A neutral In vacancy (12-fold site) in ZrIrIn5 (P4/mmm) (28-atom cell, from the pure elements) was studied in PBEsol, where its defect formation enthalpy ΔH_f equals 0.40 eV. A neutral Ag-on-Zn antisite (next to 4 Ag, 4 Rh and 6 Zn) in Rh2AgZn3 (P4/mmm) (24-atom cell, from the pure elements) was studied in r2SCAN+SOC, where its defect formation enthalpy ΔH_f equals 1.20 eV. The neutral molybdenum vacancy in MoRh2Cu (I4/mmm) (32-atom supercell, referenced to the pure elements) was studied in PBEsol, where its defect formation enthalpy ΔH_f equals 3.11 eV. A neutral hydrogen interstitial in TiSn4Se10 (P-3m1) (45-atom supercell, referenced to the pure elements) was studied in OFR2 (remark: doubtful: it includes the strain energy of another functional's geometry), where its defect formation enthalpy ΔH_f equals 0.77 eV.